Calculated properties

Compound  Space group  System  Method  Result
TaNb2SiC4  P3m1  at 4.5 GPa  v2-sregTM  density of electronic states g(E) within roughly 0.2 eV on either side of the Fermi level 0.421 states/eV per atom
W2Mo  Cmmm, orthorhombic  -  GGA-PBEsol  density of electronic states g(E) within roughly 0.2 eV on either side of the Fermi level 0.497 states/eV per atom; orientationally averaged unscreened plasma frequency 7.443 eV; direction-averaged resistivity scaling figure of merit (ρ0λ) 7.711 10⁻¹⁶ Ω m²